Calculated properties

Within MACE-MPA-0 (machine-learned potential), ordered InAs0.4Sb0.6 in R-3m is found to have a ΔEf of -0.01 eV per atom.
BaCoSi in P4/nmm was studied in r²SCAN+rVV10 (remark: doubtful: it includes the strain energy of another functional's geometry), where its ΔEf equals -0.41 eV per atom.
Measurements on GeO2 (phase not stated) find a formation enthalpy of -1.86 eV/atom (298 K). Within DFT (PBEsol), alpha-PbO2-type GeO2 in Pbcn is found to have a ΔEf of -1.76 eV per atom.
Al6As3P2Sb in Pmm2 was studied in SCAN+rVV10, where its ΔEf equals -0.54 eV per atom.
Within PET-OMat-S (machine-learned potential), CuHgInTe3 in Cm is found to have a ΔEf of -0.24 eV per atom.
Within r²SCAN+D4, In2S5 in C2/m (remark: doubtful: it includes the strain energy of another functional's geometry) is found to have a ΔEf of -0.38 eV per atom.
Li3TaNb2Co3Al3 in Imm2 was studied in HSE06 hybrid DFT, where its ΔEf equals -0.23 eV per atom.
Within DFT-LDA, an atomically thin sheet of Hf3S5Te in P31m (1 ML) (remark: doubtful: it includes the strain energy of another functional's geometry) is found to have a ΔEf of -1.50 eV per atom.
Within DFT-LDA, N4V3Zr in Pm-3m (remark: doubtful: it includes the strain energy of another functional's geometry) is found to have a ΔEf of -1.68 eV per atom.
Sc2Ti2Sn2N in I4/mmm was studied in r²SCAN+rVV10 (remark: doubtful: it includes the strain energy of another functional's geometry), where its ΔEf equals -1.09 eV per atom.
Within RPA@PBEsol, FeMn in P-3m1 (remark: doubtful: it includes the strain energy of another functional's geometry) is found to have a ΔEf of 0.21 eV per atom.
Ag2HgSiOTeSe2 in Cm was studied in HSE06 hybrid DFT, where its ΔEf equals -0.52 eV per atom.